First-principles data

compound  system  theory  remark  result
Cl interstitial in amorphous In-Ga-O (In:Ga = 1:2)  mean over sites, E_F = E_c, versus ½Cl₂  HSE06 (relaxed in HSE06)  a learned potential made the glass; not checked against measurements  formation energy (charge -1) -0.60 eV
C interstitial near the nitrided SiO₂/4H-SiC interface on the polar faces  0.6 Å into the amorphous SiO2 from interface 2, the C face, (000-1), of 4H-SiC against nitrided SiO2, bonded to 1 C + 3 Si at charge +2, bonded to 1 C + 2 Si at charge -4, Fermi level at the VBM of 4H-SiC, against graphite  HISS  one site in one model; includes a wider rearrangement of the stack; not checked against measurements  formation energy (charge 0) 2.30 eV